DFT results

Q: What does PET-MAD-S 1.6 (machine-learned potential) give for a neutral N interstitial in CaCu4In (space group F-43m) (24-atom cell, from the pure elements)?
A: The formation energy is 0.82 eV.

Task: estimate the AM05 result for a neutral O vacancy (next to 1 Al) in Mg2InAl3O8 (space group C2/m) (28-atom cell, from the pure elements) (remark: doubtful: it includes the strain energy of another functional's geometry).
Answer: formation energy 4.96 eV